Calculated properties

Q: What does PET-MAD-S 1.6 (machine-learned potential) give for Cs6KNaS4 in I-42m, no. 121 (remark: doubtful: the cell and its end members may not have kept one structure)?
A: The E_mix (ref. Cs3KS2 and Cs3NaS2, both P-4m2) is -1.199 meV/atom.